DFT results

1. hafnium copper germanide HfCuGe (space group #194): PBEsol calculated band-gap energy 0.00 eV
2. C6H10N4O (space group #2), at a pressure of 1 GPa: HSE06+D3 calculated band-gap energy 5.06 eV
3. lutetium bismuth oxide LuBiO4 (space group #141): HSE06 (remark: doubtful: two programs disagree under PBEsol) calculated band-gap energy 2.46 eV
4. Ca4Zr3O10 (space group I4/mmm), at 4 GPa: LDA calculated band-gap energy 3.02 eV
5. copper bismuth sulfide CuBiS2 (space group #122): HSE03 calculated band-gap energy 0.95 eV; vs expt.: CuBiS2 (Pnma): band gap 1.65 eV (approximate value)
6. Zr3NiLiCuAl3 (space group #190), at a pressure of 12 GPa: HSE06 calculated band-gap energy 0.00 eV
7. Zr-Ir-Co compound ZrIr2Co (space group #123): PBEsol calculated band-gap energy 0.00 eV
8. Ti4InN2S (space group P-6m2), -1.2% biaxial strain in the (11-20) plane: MVS calculated band-gap energy 0.00 eV
9. ordered Cs0.5K0.5HBr2 (space group #97): r²SCAN calculated band-gap energy 5.11 eV
10. Ni-Cu-Al compound Ni2Cu4Al9 (space group #164), at a pressure of 15 GPa: MS-PBEl calculated band-gap energy 0.00 eV
11. Mg-Co-Ag-In compound MgCoAgIn (space group #111): PBEsol+DMFT calculated band-gap energy 0.00 eV
12. ordered RbPbP0.5As0.5 (space group #156): HSE06 calculated band-gap energy 0.79 eV
13. iron gallium oxide FeGaO4 (space group #109), -0.8% (001) biaxial strain: r²SCAN calculated band-gap energy 0.16 eV
14. Fe-Ir-Pt-Ga compound FeIrPtGa (space group #216), fixed FeIrNiGa cell: optB88-vdW calculated band-gap energy 0.00 eV
15. SnGa4Te7 (space group Pc): revM06 calculated band-gap energy 3.29 eV
16. ZnH12TeO9 (space group #146): LDA calculated band-gap energy 4.08 eV
17. Sb7O5F11 (space group C2), at 5 GPa: evGW0@r2SCAN calculated band-gap energy 5.58 eV
18. BeAg2GeSe4 (space group Aem2): HSE06 calculated band-gap energy 0.00 eV
19. C10H8Cl2CuI2N2 (space group P-1), +1% uniaxial strain along [100]: optB88-vdW calculated band-gap energy 0.43 eV
20. Al4ZrGeS10 (space group Amm2), +1% biaxial strain in the (100) plane: HSE06 calculated band-gap energy 1.46 eV
21. calcium silver tin selenide CaAg2SnSe4 (space group #121), fixed CaAg2SnS4 cell: evGW0@r2SCAN calculated band-gap energy 1.87 eV
22. Ru-Ag-Pt-Al compound Ru4AgPt3Al8 (space group #139): r2SCAN-L calculated band-gap energy 0.00 eV
23. BaZnSi (space group P63/mmc): HSE12 calculated band-gap energy 0.00 eV
24. ordered Ba1.5Sr0.5MnO3 (space group #5), fixed Ba3SrCu2O6 cell: LDA calculated band-gap energy 0.00 eV